formula; case; functional; remark; calculated energy gap between the highest occupied and lowest unoccupied bands of the doped cell on the k-point mesh [eV]
3C-SiC:Zn (F-43m, [Zn] = 1.5×10²¹ cm⁻³, 3.12% of Si sites); periodic array of neutral dopants, at the undoped r2SCAN lattice, no spin-orbit coupling; TASK on r²SCAN geometries; "not checked against measurements; a negative gap means that bands overlap; its carriers are neither clearly free nor bound"; -0.241
AlSb (F-43m) with Si replacing 3.12% of the Al atoms (5.4×10²⁰ cm⁻³); periodic array of neutral dopants, at the undoped r2SCAN+rVV10 lattice, no spin-orbit coupling; HSE06 on r²SCAN geometries; "not checked against measurements; a negative gap means that bands overlap"; -0.105